## aluminum in Fm-3m, interstitial O paired with Mo substituting for Al, 108 atoms in the defect-free supercell
r²SCAN results
remark: not checked against measurements; may not be converged with the k-mesh
binding energy (of the most stable configuration found, positive if they attract): 0.051 eV

## Cu in Fm-3m, Si-N pair (Si on Cu's site and interstitial N), 108-site supercell, 1.73 Å apart, sharing no host neighbours, N beside 5 Cu
RPBE on rescaled r2SCAN geometries results
remark: not checked against measurements
binding energy (positive if they attract): 0.508 eV